Calculated properties

When the (001) facet of Al8Au in I4/mmm (4.0 Å film) is calculated with DFT (LDA), the work function is 4.48 eV.
When the point defect V_La[0] (site 3 of 3) in Au4La3Sr in P4/mmm (32-atom cell) is calculated with AM05, the density of states within about 0.4 eV of the Fermi level is 0.804 states/eV per atom.
When the point defect Cu_Pd[0] (6-fold site) in CuPd5Se8 in I-4m2 (28-atom cell, from the pure elements) is calculated with DFT-r2SCAN, the formation energy is 0.70 eV.
We ran SevenNet-0 (machine-learned potential) on RuBeSi in Fmm2 and found that its volume is 11.5 Å³ per atom.